According to GGA-PBEsol, a (010)-oriented TiSi2-type titanium digermanide surface (10.8 Å thick film) has a workfunction of 4.6 eV.